At the rev-vdW-DF2 level, Hf(cyclo[CCHCHCHCH])Cp(NH) adsorbed on Hf/N-terminated HfN(100) shows a Hf-N bond length within the adsorbate of 2.01 Å.

According to PBEsol on rescaled r²SCAN geometries, a free-standing 1.19 nm thick (111) film of Ag [Fm-3m] (5 atomic layers, with 6.9 O atoms/nm² adsorbed in an ordered layer on the top face, 300 K, current along [10-1]) (remark: not checked against measurements) has a ballistic conductance per width of 9.40 G₀/nm, a ballistic conductance per cross-sectional area of 0.623 ×10¹⁵ S/m², a ratio to the bulk's ballistic conductance per area of 0.673, a ratio to the bulk's conductivity (at the same constant relaxation time) of 0.417, a share of the ballistic conductance in the majority spin channel of 52 % and a ratio to the clean film's ballistic conductance (along the same crystal direction) of 0.671.

At the PBEsol level, Mn_3 on clean TaC(100) (unreacted with the surface) (remark: the same calculation in r2SCAN+rVV10 missed its lab check; its magnetic state differs between methods) shows an energy of the heaped or upright form less the flat-lying form of 0.85 eV.

According to r²SCAN, a Ga atom (bonded to 4 O; 3.16 Å from the defect) at interstitial H (charge -1; as H on metal; nearest metals In at 1.8 Å, In at 2.0 Å, Ga at 2.7 Å, Ga at 2.9 Å and Ga at 3.0 Å) in amorphous In-Ga-O with In:Ga = 1:2 (remark: such values missed their lab check; a learned potential made the glass; usually not the lowest form at this charge) has a quadrupole coupling C_Q of ⁷¹Ga of 13.8 MHz and a field-gradient asymmetry η of 0.17.

At the optB88-vdW on rev-vdW-DF2 geometries level, an ordered monolayer of the phosphonic acid C4H11O3P (R-PO(OH)2 → RPO3* + H2, R = butyl) on (111) face of bare gold (3.43 molecules per nm², 1 per cell) (remark: not checked against measurements; noisy by about 0.05 eV; without the herringbone reconstruction) shows a work function of the uncoated surface of 5.47 eV.

At the optB88-vdW//rev-vdW-DF2 level, Al-terminated θ-CuAl2(001) precovered with 2.2 acac per nm², with AlCl3 adsorbed (1.83 nm² cell, acac: acetylacetonate) (remark: the same calculation in rev-vdW-DF2 missed its lab check on clean surfaces; the surface itself rearranges; the layer rearranges into a lower form than its reference) shows an adsorption energy (negative if bound) of -1.98 eV.

According to HSE06-D3//r²SCAN+rVV10, EtOH adsorbed on a free monolayer of MoSe2 (coverage 0.66 per nm², intact) (remark: not checked against measurements) has an adsorption energy (negative if bound) of -0.36 eV.

At the r²SCAN level, an O atom (bonded to 2 Ga and 1 Zn; 3.92 Å from the defect) at an O vacancy with one H 2.2 Å away (charge -1; as H on metal; the missing O was bonded to 2 Ga and 1 Zn; the metals nearest to the vacant site are Ga at 1.4 Å, Ga at 1.6 Å, Zn at 2.4 Å, Ga at 2.7 Å and Zn at 3.1 Å) in amorphous Ga-Zn oxide (Ga:Zn = 5:1) (remark: not checked against measurements; a learned potential made the glass; metals trap two of the electrons; without the cell's charged background, about 0.2 eV higher per unit of positive charge; with the core hole its sign may differ) shows an initial-state O 1s binding-energy shift (relative to its element's mean in the defect-free film) of 0.52 eV and an initial-state O 1s binding-energy shift (relative to the same atom without the defect) of -0.02 eV.